GGA-PBEsol run on CuNbRu (space group P6_3/mmc, #194), on the lattice of NbRuIr finished: out-of-plane (c-axis) ρλ product = 12.37 10⁻¹⁶ Ω m²
r2SCAN meta-GGA run on LaAuZn2Ga (space group I4mm) finished: out-of-plane (c-axis) ρλ product = 14.57 10⁻¹⁶ Ω m²
GGA-PBEsol run on HfNi2P2 (space group P-3m1, #164), on the lattice of TaNi2P2 finished: out-of-plane (c-axis) ρλ product = 7.258 10⁻¹⁶ Ω m²
GGA-PBEsol run on AlLaSn (space group P6_3/mmc, #194) finished: out-of-plane (c-axis) ρλ product = 71.83 10⁻¹⁶ Ω m², Poisson's ratio (Voigt–Reuss–Hill average) = 0.243, speed of sound (longitudinal, polycrystalline) = 4.452 km/s, S-wave velocity of the polycrystalline material = 2.594 km/s, Debye temperature ΘD from the average sound velocity = 290.0 K
GGA-PBEsol run on Cd4PdSr (space group P-6m2, #187), on the lattice of SrPdAg4 finished: out-of-plane (c-axis) ρλ product = 8.731 10⁻¹⁶ Ω m²
r2SCAN meta-GGA run on TiN (space group P-62m) finished: out-of-plane (c-axis) ρλ product = 5.421 10⁻¹⁶ Ω m²
r2SCAN meta-GGA run on AsIn2N (space group P3m1, #156) (remark: doubtful: two programs disagree under PBEsol) finished: out-of-plane (c-axis) ρλ product = 107.3 10⁻¹⁶ Ω m²
r2SCAN meta-GGA run on Mo2TaW2 (space group I4/mmm, #139) finished: out-of-plane (c-axis) ρλ product = 13.17 10⁻¹⁶ Ω m²